First-principles data

Compound, Space group, System, Theory, Remark, Result
monoclinic Mg₂CdZnSe₄ (010), Cm, 6.3 Å thick layer, HSE06, -, electron affinity χ 3.30 eV
orthorhombic Ti₂Au₂AlIn, Amm2, -, WC, "doubtful: the average over energy may be far from the value at the Fermi level itself, and can even change the other way", density of states N(E) averaged over approximately EF ± 0.4 eV 0.893 states/eV per atom
cubic Pd₃In, Pm3̄m, "beryllium on the palladium site, 1/24 substitution", r2SCAN, -, mean dopant–neighbour distance over the 12 closest atoms 2.753 Å; change in average atomic volume -0.868 %
tetragonal gadolinium ditelluride (100), P4/nmm, 4.4 Å thick layer, PBEsol, -, maximum spin magnetic moment on a single atom 6.954 μB
CaYS2, R-3m, "Pb substituting for Ca, 1 in 7", r2SCAN, -, substitutional energy 4.25 eV
trigonal InSiO₃ (112̄0), P3̄1m, 7.1 Å thick layer, r2SCAN, -, electron affinity χ 4.54 eV
orthorhombic AgCu₂PS₄, Pmn2₁, -, HSE06, -, cell volume per atom 18.8 Å³ per atom
tetragonal ZrVAg, P4/nmm, -, HSE06, doubtful: it includes the strain energy of another functional's geometry, enthalpy of formation 0.01 eV atom⁻¹